tetragonal GeSi2 [I-4m2], -3% biaxial strain in the (001) plane, other dimensions held by HSE06 hybrid DFT => calculated direct gap E_g,dir 1.232 eV
tetragonal TaMoRu4Pt2 [I4/mmm] by HSE06 hybrid DFT => average volume per atom 14.3 Å³ per atom
tetragonal AuCuHgSiS4 [I-4] by TM => E_form -0.26 eV atom⁻¹
Ga2AlN2Sb [P3m1] by OFR2 => E_form -0.48 eV atom⁻¹
In4AlN5 [I-4m2] by GFN1-xTB (tight binding) => average volume per atom 16.2 Å³ per atom
RhNi3 [I4/mmm], on the lattice of CoNi3 by HSE06 hybrid DFT (remark: doubtful: the run may have ended in a false, metastable or unconverged electronic or spin state) => N(E) within ~0.2 eV of E_F 0.416 states/eV per atom
SiGe [P-3m1], +0.75% biaxial strain in the (0001) plane by HSE06 hybrid DFT => calculated direct gap E_g,dir 0.699 eV, E_strain 1.356 meV per atom, average of the two in-plane principal stresses (tension taken as positive) 1.586 GPa
monoclinic lead(II) chloride [P21/m], +1.5% biaxial strain in the (100) plane, other dimensions held by r2SCAN meta-GGA (remark: without LO-TO splitting) => highest phonon wavenumber at q = 0 (without LO–TO splitting) 187 cm^-1
rhombohedral Zn2ScGa3O8 [R-3m] by evGW0@r²SCAN => calculated direct gap E_g,dir 4.944 eV
tetragonal NaLiSrSiO4 [I-4], -3% biaxial strain in the (001) plane, other dimensions held by GW (G₀W₀@PBE) => calculated bandgap energy 7.50 eV
L12 Pd3Ag, -1.5% biaxial strain in the (001) plane by MN12-SX => calculated bandgap energy 0.00 eV
tetragonal HfSi5Mo2Ru4 [I4/mmm] by DFT (PBEsol) => stiffness matrix element C33 390.1 GPa, stiffness matrix element C44 93.95 GPa, Hill-averaged Poisson ratio 0.328, polycrystalline longitudinal elastic wave velocity v_l 6.359 km s⁻¹, polycrystalline transverse sound velocity 3.219 km s⁻¹, elastic-constant Debye temperature T_D 451.8 K